Computed values

## pyridine adsorbed on bare monoclinic HfO2(001), coverage 0.95 per nm², intact
r2SCAN+rVV10 results
remark: the surface is metastable, as it has a lower form; a bond of the surface opens
shortest bond from adsorbate N to surface Hf: 2.28 Å
largest change in C-N bond length on adsorption: 0.012 Å

## gaseous BMe2I, name: iododimethylborane
ωB97X-D3(BJ) results
Hirshfeld charge on the B atom: 0.15 e
Hirshfeld charge on each methyl ligand: -0.04 e
Hirshfeld charge on the I atom: -0.07 e

## polar orthorhombic (Pca21) ZrO2 with Ti on 12.5% of the cation sites, cell relaxed to zero stress, single Zr28Ti4O64 SQS, lowest-energy polarization inversion path found with no imposed uniformity, 32 f.u.
HSE06 on r2SCAN+rVV10 geometries results
remark: not checked against measurements
switching barrier: 7.0 meV per formula unit

## process PFCl2(g) + e⁻ → PCl2(g) + F⁺(g) + 2e⁻
B2GP-PLYP-D3(BJ)//ωB97X-D3(BJ) results
remark: not checked against measurements
thermochemical threshold energy at 0 K: 22.28 eV

## two-atom system of uncharged N and Y in free space, lowest-energy state found, zero impact parameter, as a function of c.m. collision energy
scalar-relativistic ωB97M-V results
remark: not checked against measurements
distance of closest approach (at 1000 eV): 0.4137 Å
distance of closest approach (at 3000 eV): 0.266 Å

## (0001)-oriented β-Si3N4 with 6.0 NH2 and 6.0 NH surface species per nm², band of the antisymmetric N-H stretch of weakly hydrogen-bonded NH2 bonded to Si (4 modes per cell) at the reacting site before the step N-MoF5* + NH3 → N-MoF4(NH2)* + HF (earlier: MoF6 binds at N-H and loses F as HF; one surface proton had also moved), 1.5 nm² supercell
r2SCAN+rVV10 results
remark: such values missed their lab check in r2SCAN+rVV10
harmonic wavenumber of the band's lowest mode: 3587 cm-1
harmonic wavenumber of the band's highest mode: 3631 cm-1

## adsorbate-free InP(110), reaction CBr4(g) → CBr3* + Br* (dissociative adsorption; CBr3 goes to the P atom and Br to the In atom) at two top atoms that surface each other across a trough (bare In and bare P), surface cell area 1.47 nm²
rev-vdW-DF2//r2SCAN+rVV10 results
remark: not checked against measurements
adsorption energy before reaction (negative if bound): -0.66 eV
reaction energy (from the separated reactants to the product, at the best site found): -1.85 eV

## a-Al2O3 with an OH site density of 7.2 sites/nm², reaction MoCl5 → MoCl4* + Cl* at a full inhibitor layer of ethanol (bound by EtOH + OH* → C2H5O* + H2O; 5.4 per nm²), less one molecule per cell,, 1.11 nm² surface unit cell
r2SCAN+rVV10 results
remark: not checked against measurements; from a constrained structure, not a true saddle; one patch of a glass that a learned potential made; the slab has a lower form; the true top may be higher
transition-state energy (relative to the separated reactants): 1.09 eV
activation barrier (from the adsorbed state): 2.03 eV
shift of the transition-state energy by the inhibitor (inhibited less uninhibited surface, each at its best site): 2.85 eV